{"compound": "Sr₂Ni₂O₅", "space_group": "No. 55", "method": "r2SCAN+U", "mass per unit volume [g/cm^3]": 5.58, "ΔE vs. competing phases [meV/atom]": 73, "density of states at the Fermi level [per eV per atom]": 0.27}